{"compound": "PtMgO3 (11-20) surface", "space_group": "R3c, rhombohedral", "system": "10.3-Å-thick slab", "method": "PBEsol", "surface energy γ [J/m2]": 1.97}
{"compound": "Pt5Co3Fe2", "space_group": "P4/mmm, tetragonal", "system": "Ir at the Pt position (IrPt) (site 1 of 3), Ir doping level: 20%", "method": "LDA", "DOS within ~0.4 eV of EF [states/eV per atom]": 1.218, "spin polarisation of the electronic states near the Fermi level [%]": -20.81, "net spin magnetisation per cell [μB]": 9.907, "largest local spin magnetic moment μ_spin [μB]": 2.720}
{"compound": "Al3Fe2Ca", "space_group": "Cmcm, orthorhombic", "system": "neutral vacancy on the Al sublattice (VAl) (7-fold site), 24 atoms per supercell, pure elements as reference", "method": "HSE06", "remark": "doubtful: it includes the strain energy of another functional's geometry", "energy of formation [eV]": 1.85}
{"compound": "AuPd2Ca4", "space_group": "R-3m, rhombohedral", "method": "PET-MAD-S 1.6 (machine-learned potential)", "bulk modulus B0 [GPa]": 43}
{"compound": "MoTaN2 (11-20) surface", "space_group": "P-6m2, hexagonal", "system": "5.7-Å-thick slab", "method": "r²SCAN", "theoretical band gap [eV]": 0.00}
{"compound": "Ga3S4", "space_group": "C2/m, monoclinic", "method": "r2SCAN+D3(BJ)", "theoretical band gap [eV]": 0.00}
{"compound": "SnCsFBr2", "space_group": "P21/m, monoclinic", "method": "HISS+SOC", "theoretical band gap [eV]": 3.86}
{"compound": "CuAuK4P2", "space_group": "C2/m, monoclinic", "method": "PBEsol", "cell volume per atom [A^3/atom]": 26.2}
{"compound": "Ag4TeO5 (001) surface", "space_group": "I4/m, tetragonal", "system": "5.9-Å-thick slab", "method": "HSE06", "theoretical Eg (direct) [eV]": 1.297}
{"compound": "GeSi5 (010) surface", "space_group": "P2/c, monoclinic", "system": "hydrogen-terminated film, 10.9 Å thick", "method": "optB88-vdW", "remark": "doubtful: it includes the strain energy of another functional's geometry", "surface energy γ relative to the bulk crystal and gas-phase H2 [J/m2]": 0.591}
{"compound": "SnAu (100) surface", "space_group": "Pnma, orthorhombic", "system": "8.7-Å-thick slab", "measured": "bulk SnAu (B8_1, P63/mmc): band gap = 0 eV (a metal, no gap)", "method": "r²SCAN", "theoretical band gap [eV]": 0.00}
{"compound": "TlMoOCl4", "space_group": "C2, monoclinic", "system": "nanosheet, 1-layer", "method": "r2SCAN+rVV10", "net spin moment [μ_B/atom]": 0.14}
{"compound": "Cu2ZnSnS4", "space_group": "I-42m", "system": "Sc substituting for Sn, 1 in 5", "method": "PBEsol", "theoretical max. energy gap near EF [eV]": 0.281, "theoretical occupied-unoccupied gap [eV]": 0.000}
{"compound": "CoAs2O6", "space_group": "P-31m", "system": "(11-20) surface, 9.6 Å film", "method": "LDA", "remark": "not the ground state", "largest local spin magnetic moment μ_spin [μB]": 2.575}
{"compound": "YNbO4", "space_group": "P2/c", "method": "PBEsol", "me* [m0]": 1.83}
{"compound": "Nb10Ge7", "space_group": "P-31m, trigonal", "method": "MACE-MPA-0 (machine-learned potential)", "heat of formation [eV per atom]": -0.46}
{"compound": "Ge4S2SeTe (010) surface", "space_group": "P21/m, monoclinic", "system": "7.8-Å-thick slab", "method": "HSE06", "valence band maximum below the vacuum level [eV]": 4.96}
{"compound": "Mg2CuGaSe4", "space_group": "I-42m", "system": "Cl substituting for Se, 1 in 20", "method": "optPBE-vdW", "net spin magnetisation per cell [μB]": 0.925, "largest local spin magnetic moment μ_spin [μB]": 0.242}
{"compound": "Y8As4P3S", "space_group": "R-3m, rhombohedral", "system": "C at the P position (CP), 1/6 substitution", "method": "r²SCAN", "substitution energy E_sub [eV]": 3.43}
{"compound": "Mo3S4", "space_group": "R-3", "system": "Cr substituting for Mo, 1 in 12", "method": "r2SCAN+rVV10", "substitution energy E_sub [eV]": 0.47}
{"compound": "Sn6Nb6Sr", "space_group": "P6/mmm, hexagonal", "system": "neutral vacancy on the Sn sublattice (VSn) (site 3 of 3), 26 atoms per supercell, pure elements as reference", "method": "PBEsol", "energy of formation [eV]": 3.40}
{"compound": "In3AuNi2Y3", "space_group": "P31m, trigonal", "system": "La at the Y position (LaY), 1/9 substitution", "method": "SOGGA", "DOS within ~0.4 eV of EF [states/eV per atom]": 0.613}
{"compound": "AlP (001) surface", "space_group": "P42/mnm, tetragonal", "system": "3.9-Å-thick slab", "method": "HSE06", "surface energy γ [J/m2]": 0.81}
{"compound": "Sn2Ru", "space_group": "I4/mcm, tetragonal", "method": "optB88-vdW", "DOS within ~0.4 eV of EF [states/eV per atom]": 0.653}
{"compound": "Ag3Co5", "space_group": "Cmmm, orthorhombic", "method": "PBEsol", "elastic Debye temperature θD [K]": 375.9}
{"compound": "Zr3N2S", "space_group": "P63/mmc, hexagonal", "system": "C at the S position (CS), 1/6 substitution", "method": "HSE06", "substitution energy E_sub [eV]": 2.80}
{"compound": "CsSnSb", "space_group": "C2/m", "system": "neutral Cs vacancy, 36-atom cell", "method": "LDA", "DOS within ~0.4 eV of EF [states/eV per atom]": 0.261}
{"compound": "Ga2SiGeO6", "space_group": "P31m, trigonal", "method": "r²SCAN", "me* [m0]": 0.33}
{"compound": "Ni3Mg2B", "space_group": "R-3m, rhombohedral", "system": "Au at the Ni position (AuNi), 1/12 substitution", "method": "rev-vdW-DF2", "remark": "doubtful: it includes the strain energy of another functional's geometry", "substitution energy E_sub [eV]": 0.30}
{"compound": "SnInAg", "space_group": "F-43m, cubic", "method": "r2SCAN-L", "DOS within ~0.2 eV of EF [states/eV per atom]": 0.416, "mean Fermi velocity ⟨vF⟩ [10⁵ m/s]": 11.43}
{"compound": "Mg2BaAs2 (100) surface", "space_group": "I4/mmm, tetragonal", "system": "17.2-Å-thick slab", "method": "LAK", "remark": "doubtful: it includes the strain energy of another functional's geometry", "surface energy γ [J/m2]": 0.94}
{"compound": "KHBr2", "space_group": "I4/mcm, tetragonal", "method": "PET-MAD-S 1.6 (machine-learned potential)", "bulk modulus B0 [GPa]": 14}